First-principles data

Al₄CaFe (space group Pmma, orthorhombic) by r2SCAN → velocity of the slowest spin waves 19 km/s